formula	symmetry	system	method	result	observed
Ti4VSi3	I4/mcm	-	r²SCAN	crystal density 4.63 g cm⁻³; energy above the convex hull of competing phases 20 meV/atom; atomization energy per atom 5.46 eV atom⁻¹; DOS at the Fermi level 0.66 per eV per atom	-
Be<sub>2</sub>Nb<sub>3</sub>B<sub>2</sub>	Immm	-	r²SCAN	crystal density 6.65 g cm⁻³; energy above the convex hull of competing phases 18 meV/atom; atomization energy per atom 6.22 eV atom⁻¹; DOS at the Fermi level 0.31 per eV per atom	-
Rh<sub>3</sub>Ba<sub>2</sub>	P-3m1	-	r²SCAN	crystal density 5.98 g cm⁻³; energy above the convex hull of competing phases 36 meV/atom; atomization energy per atom 4.25 eV atom⁻¹; DOS at the Fermi level 1.39 per eV per atom	-
AgTlS	Pnma	-	r²SCAN	crystal density 7.84 g cm⁻³; energy above the convex hull of competing phases 12 meV/atom; atomization energy per atom 2.92 eV atom⁻¹	-
PdCuO<sub>2</sub>	Pmmm	-	r²SCAN	crystal density 7.19 g cm⁻³; energy above the convex hull of competing phases 47 meV/atom; atomization energy per atom 4.08 eV atom⁻¹; DOS at the Fermi level 0.28 per eV per atom	-
Fe<sub>2</sub>Sr<sub>3</sub>TeO<sub>9</sub>	P-3m1	-	r²SCAN	crystal density 5.80 g cm⁻³; energy above the convex hull of competing phases -23 meV/atom; atomization energy per atom 5.13 eV atom⁻¹	-
MnCu<sub>2</sub>Te<sub>3</sub>	Pmmn	-	r²SCAN	crystal density 6.12 g cm⁻³; energy above the convex hull of competing phases 28 meV/atom; atomization energy per atom 3.21 eV atom⁻¹; DOS at the Fermi level 0.38 per eV per atom	-
TiZrSb	I4/mmm	-	r²SCAN	crystal density 6.97 g cm⁻³; energy above the convex hull of competing phases -48 meV/atom; atomization energy per atom 5.02 eV atom⁻¹; DOS at the Fermi level 0.42 per eV per atom	-
Y<sub>4</sub>C<sub>2</sub>Cl	R-3m	-	rev-vdW-DF2	crystal density 4.76 g cm⁻³; energy above the convex hull of competing phases 10 meV/atom; DOS at the Fermi level 0.72 per eV per atom	-
WInO<sub>4</sub>	P-1	-	r²SCAN	crystal density 6.91 g cm⁻³; atomization energy per atom 5.68 eV atom⁻¹	-
NbLaSi	P4/nmm	-	PBEsol	crystal density 6.48 g cm⁻³; energy above the convex hull of competing phases 51 meV/atom; DOS at the Fermi level 0.66 per eV per atom	-
In<sub>3</sub>Sr<sub>7</sub>N<sub>2</sub>	Cmmm	-	r2SCAN+rVV10	crystal density 4.63 g cm⁻³; energy above the convex hull of competing phases 19 meV/atom; atomization energy per atom 3.25 eV atom⁻¹; DOS at the Fermi level 0.51 per eV per atom	-
Ta<sub>8</sub>ZrMgLu<sub>6</sub>O<sub>32</sub>	C2	spin-unpolarized	r2SCANh	crystal density 8.99 g cm⁻³	-
orthorhombic W<sub>3</sub>Lu<sub>2</sub>O<sub>12</sub>	-	-	r²SCAN	crystal density 5.29 g cm⁻³; energy above the convex hull of competing phases -5 meV/atom; atomization energy per atom 6.75 eV atom⁻¹	-
Nb<sub>10</sub>C<sub>7</sub>	C2/m	-	r²SCAN	crystal density 7.60 g cm⁻³; energy above the convex hull of competing phases 48 meV/atom; atomization energy per atom 7.53 eV atom⁻¹; DOS at the Fermi level 0.34 per eV per atom	-
W<sub>3</sub>Si<sub>4</sub>	I4/mmm	-	r²SCAN	crystal density 11.46 g cm⁻³; energy above the convex hull of competing phases -3 meV/atom; atomization energy per atom 6.35 eV atom⁻¹; DOS at the Fermi level 0.15 per eV per atom	-
Ti2VO5	Cmcm	-	r²SCAN	crystal density 4.11 g cm⁻³; energy above the convex hull of competing phases 25 meV/atom; atomization energy per atom 6.62 eV atom⁻¹; DOS at the Fermi level 0.19 per eV per atom	-
ZrTi3O8	Cmmm	-	r2SCAN+U	crystal density 4.55 g cm⁻³; energy above the convex hull of competing phases 43 meV/atom	-
chalcopyrite AlAgS<sub>2</sub>	-	-	r²SCAN	crystal density 3.89 g cm⁻³; energy above the convex hull of competing phases -79 meV/atom; atomization energy per atom 4.01 eV atom⁻¹	density 3.94 g/cm³ (chalcopyrite)
CdSb<sub>2</sub>	I4<sub>1</sub>22	-	r2SCAN+rVV10	crystal density 6.26 g cm⁻³; energy above the convex hull of competing phases 20 meV/atom; atomization energy per atom 2.32 eV atom⁻¹	-
CaIrP	I41md	-	r²SCAN	crystal density 7.62 g cm⁻³; energy above the convex hull of competing phases 62 meV/atom; atomization energy per atom 5.27 eV atom⁻¹; DOS at the Fermi level 0.45 per eV per atom	-
Al<sub>2</sub>Ca<sub>3</sub>P<sub>4</sub>	C2/c	-	r²SCAN	crystal density 2.47 g cm⁻³; energy above the convex hull of competing phases -35 meV/atom; atomization energy per atom 4.19 eV atom⁻¹	density 2.474 g/cm³ (monoclinic, 200 K, calculated from X-ray cell)
hexagonal Ni<sub>2</sub>Si	-	-	r²SCAN	crystal density 7.56 g cm⁻³; energy above the convex hull of competing phases 50 meV/atom; atomization energy per atom 5.14 eV atom⁻¹; DOS at the Fermi level 0.56 per eV per atom	density 7.91 g/cm³ (θ, hexagonal, high-temperature)
AuCsI<sub>2</sub>Cl	I4/mmm	-	r2SCAN+rVV10	crystal density 5.58 g cm⁻³; energy above the convex hull of competing phases 5 meV/atom; atomization energy per atom 2.74 eV atom⁻¹	-